Calculated properties

- TiWCo5CuAl4 [Pmmm]: PBEsol+DMFT maximum dynamically screened moment of a d shell in the paramagnetic state 0.332 Bohr magnetons, largest equal-time local magnetic moment of any d shell 1.587 Bohr magnetons, quasiparticle mass enhancement factor m*/mb 1.452